Simulation summary

| formula | space group | functional | result |
|---|---|---|---|
| Sc2MgSb2 | No. 127 | r²SCAN | shear modulus 38.9 GPa; Young's modulus 98.1 GPa; Poisson ratio 0.26; density 5.05 g/cm³; hydrostatic bulk modulus 68.1 GPa; universal anisotropy index 0.08 |
| Zr6CN5 | No. 12 | r²SCAN | calculated band gap 0.00 eV |